Compound; Symmetry; System; Functional; Remark; Result
Rb2CaSnO4; P2/m; -; optB88-vdW; -; me* 0.32 m_0
stannite-type Cu2HgSnSe4; -; sheared by +1.5% between the [001] and [110] axes; DFT-r2SCAN; -; lowest Γ-point phonon frequency excluding acoustic modes (imaginary reported as negative) 35.98 1/cm
Sr2AgAuAsPO8; Amm2; -; DFT-r2SCAN; -; "hole effective mass (harmonic mean over directions) 1.707 m_0; largest normal-mode wavenumber at the simulation cell's Brillouin-zone center 993.0 1/cm; energy relative to the composition-weighted average of Sr2Ag2AsPO8 and Sr2Au2AsPO8 in their Amm2 forms 7.03 meV atom⁻¹"
Li2SrSnTe3Se; Cm; -; DFT-r2SCAN; -; ΔEf -1.09 eV atom⁻¹
Ba2LaTaO6; R-3; +2.4% equibiaxial strain in (10-10), other strain components zero; DFT-HSE06; -; calculated bandgap energy 5.01 eV
FeGa2O4; P-3m1; -; rVV10; -; ΔEf -1.65 eV atom⁻¹
TeS2; R-3m; +1.2% uniaxial strain along [11-20]; HSE06+D3; -; mean atomic volume 25.4 Å³ per atom
SrCuO2; Cmcm; -; PET-MAD-S 1.6 (machine-learned potential); -; lowest Γ-point phonon frequency excluding acoustic modes (imaginary reported as negative) 84.41 1/cm
LaIrGe; P4/nmm; -; PET-OMat-S (machine-learned potential); -; K0 65 GPa
TaPd; P4/nmm; +3% (001) biaxial strain; optB88-vdW; without LO-TO splitting; highest phonon wavenumber at q = 0 (without LO–TO splitting) 176 1/cm
In2Ga3AsP4; R3m; -; DFT-r2SCAN; -; ΔEf -0.41 eV atom⁻¹
Zn3In3As2PTe3; Cm; -; BLYP+D3; doubtful: the gap is so narrow that the bands may be inverted; hole effective mass (harmonic mean over directions) 0.278 m_0
ZrTiF6; Fm-3m; -; vdW-DF-C09; "not the ground state; doubtful: it includes the strain energy of another functional's geometry"; ΔEf -3.53 eV atom⁻¹
WRuCu2; Amm2; -; DFT-HSE06; -; density of states N(E) averaged over approximately EF ± 0.2 eV 0.533 states/eV per atom
Y2AlSi2; Immm; -; optB88-vdW; -; density of states N(E) averaged over approximately EF ± 0.2 eV 0.503 states/eV per atom
HfSnO4; Cmmm; -; DSH; -; calculated Eg (direct) 5.211 eV
CdLaAuGa; F-43m; -; DFT-HSE06; -; "Poisson's ratio (Voigt–Reuss–Hill average) 0.364; longitudinal wave velocity of the polycrystalline aggregate 3.229 km/s; polycrystalline transverse sound velocity 1.493 km/s; Debye temperature from elastic constants 176.4 K"
Ca4P2HI; R-3m; -; r2SCAN+SOC; -; hole effective mass (harmonic mean over directions) 1.057 m_0
CsCuS; Cmcm; uniaxial [010] strain of -1.2%; DFT-r2SCAN; -; "lowest Γ-point phonon frequency excluding acoustic modes (imaginary reported as negative) 30.98 1/cm; direction-averaged optical dielectric constant 3.899; long-wavelength index of refraction (isotropic average) 1.974"
Ba4SSe3; Pmmm; -; DFT-PBEsol; -; "hole effective mass (harmonic mean over directions) 0.479 m_0; Hill shear modulus 23.53 GPa; isotropic Young's modulus in the Voigt–Reuss–Hill (VRH) scheme 59.41 GPa; Poisson's ratio (Voigt–Reuss–Hill average) 0.262; longitudinal wave velocity of the polycrystalline aggregate 3.839 km/s"
BaSrZn2SiAl; P3m1; -; r2SCAN+SOC; -; calculated bandgap energy 0.00 eV
Pb5HgSe6; C2/m; -; optPBE-vdW; -; ΔEf -0.49 eV atom⁻¹
Al2TaC3; P-3m1; -1% (10-10) biaxial strain; DFT-r2SCAN; -; "density of states N(E) averaged over approximately EF ± 0.2 eV 0.280 states/eV per atom; strain energy 3.056 meV atom⁻¹; mean in-plane normal stress in the tension-positive convention -4.923 GPa"
Ti5Te; C2/m; -; rev-vdW-DF2; -; density of states N(E) averaged over approximately EF ± 0.2 eV 1.216 states/eV per atom